First-principles data

LAK on r2SCAN geometries gives MgZnO2 (Pmc21) with Al on 6.25% of the Mg sites (1.3×10²¹ cm⁻³) (ordered alloy, periodic array of neutral dopants, at the undoped r2SCAN lattice, no spin-orbit coupling) (remark: the same calculation in HSE06 missed its lab check) an optical effective mass along a (undoped host with as many electrons in rigid bands) of 0.496 m_e, an optical effective mass along b (undoped host with as many electrons in rigid bands) of 0.514 m_e and an optical effective mass along c (undoped host with as many electrons in rigid bands) of 0.505 m_e.